DFT results

PBEsol+D3(BJ) predicts that the (101) facet of Mg5Zn4Al4 in I4/m (7.6 Å thin film) has a work function of 3.93 eV.

PET-OMat-S (machine-learned potential) gives Ni4S in P-42_1c a Voigt–Reuss–Hill shear modulus of 50.74 GPa, an isotropic Young's modulus in the Voigt–Reuss–Hill (VRH) scheme of 138.4 GPa, a C11 of 248.1 GPa, a C12 of 127.3 GPa, a C13 of 133.6 GPa and a C33 of 241.5 GPa.

vdW-DF-cx predicts that a neutral B-on-Ge antisite defect in Mn5B2Ge in Fmmm (supercell size: 32 atoms, reference: pure elements) (remark: doubtful: it includes the strain energy of another functional's geometry) has a formation energy of -0.86 eV.

PBEsol predicts that a neutral vacancy on the Na sublattice in a sheet of Na2PdCl6 (36-atom supercell) (remark: doubtful) has a work function of 7.58 eV.

r²SCAN+SOC gives a neutral vacancy on the Pd sublattice (site 4 of 4) in Mg2TaPd9 in P4/mmm (24-atom supercell) a density of states within about 0.4 eV of the Fermi energy of 0.606 states/eV per atom.

r²SCAN predicts that neutral interstitial Al in SrAl2P2 in P6_3/mmc (supercell size: 40 atoms, reference: pure elements) (remark: doubtful) has a formation energy of 2.13 eV.

r²SCAN+D3(BJ)-ATM gives the (11-20) surface of Na2TaVSe4 in P-6m2 (6.9 Å film) a work function of 3.73 eV.

r²SCAN predicts that the (110) facet of Ta2MoMn in P4/mmm (6.6 Å thin film) has a net magnetic moment μ of 0.53 μB per atom.

vdW-DF2 gives a neutral Pd vacancy in Ti4Pd4Zn in I4/mmm (27-atom cell, from the pure elements) (remark: doubtful: it includes the strain energy of another functional's geometry) a formation energy of 1.16 eV.

DD-PBE0 predicts that substitutional Cl on the I site in PbBrI in R-3m (sublattice concentration 1/8) has a calculated largest eigenvalue gap in the neighborhood of the Fermi level of 3.327 eV and a calculated E_gap (HOMO-LUMO) of 3.327 eV.

PET-OMat-S (machine-learned potential) gives MnAlSi in I4mm a volume per atom of 12.2 Å³/atom.

PBEsol+DMFT gives Co2Cu2Al in I4/mmm a largest long-lived d-shell local moment in the paramagnetic state of 0.479 Bohr magnetons, a maximum short-time (τ = 0) d-shell moment of 1.421 Bohr magnetons and a quasiparticle mass enhancement factor m*/mb of 1.908.

MACE-MPA-0 (machine-learned potential) predicts that the (100) facet of RhPtNi2 in I-4m2 (3.6 Å thin film) has an E_surf of 1.95 J m-2.

r²SCAN gives the (11-20) facet of InBi in P-6m2 (8.6 Å thin film) a mean NN distance of 3.201 Å, a film thickness (nucleus to nucleus) of 6.774 Å and a shortest nearest-neighbor distance of 3.177 Å.

LDA gives CaNi2AlGa in F222 a density of states within about 0.4 eV of the Fermi energy of 0.579 states/eV per atom.

r²SCAN gives the (11-20) facet of Nb3V4Sn2 in P-3m1 (4.5 Å thin film) a work function of 4.16 eV.

PBEsol predicts that the (10-11) facet of Cu2Ni3Ge2 in R-3m (10.1 Å thin film) has a work function of 4.84 eV.

PBEsol gives a (11-20) film of Ir2CoAl (about 8 Å thick) a work function of 4.67 eV.

r²SCAN predicts that Cu2HgSiS4 in I-42m has a Debye temperature derived from elastic moduli of 300.9 K.

LDA predicts that TiPtSTe3 in P3m1 has a density of states within about 0.4 eV of the Fermi energy of 0.707 states/eV per atom and a largest single-site spin moment (m_max) of 0.003 Bohr magnetons.

PBEsol predicts that Ca4N2BrI in R-3m has a hole eff. mass (directional harmonic avg.) of 0.587 m0, a Voigt–Reuss–Hill shear modulus of 37.70 GPa, an isotropic Young's modulus in the Voigt–Reuss–Hill (VRH) scheme of 93.02 GPa, a C11 of 123.4 GPa and a C12 of 36.72 GPa.

SevenNet-l3i5 (machine-learned potential) gives Al2Si2SO5 in Cm a Voigt–Reuss–Hill shear modulus of 62.08 GPa, an isotropic Young's modulus in the Voigt–Reuss–Hill (VRH) scheme of 154.8 GPa, a highest Gamma-point phonon wavenumber of the calculated cell of 760.3 cm^-1, a mixing enthalpy with respect to P-31m AlSiO3 and P-31m AlSiS3 of 61.35 meV/atom, a νH of 0.247 and a longitudinal acoustic velocity (polycrystalline average) of 7.808 km s⁻¹.

r²SCAN+D3(BJ) predicts that a 2D sheet of BiTeSe4 in P2/m (layer count 2) has a mean NN distance of 2.801 Å, a thickness d from the bottommost to the topmost atom of 9.315 Å and a mean interlayer d-spacing of 5.926 Å.

HSE06 gives the (110) facet of MnGaSi in I4/mmm (8.3 Å thin film) a calculated electronic band gap of 0.00 eV.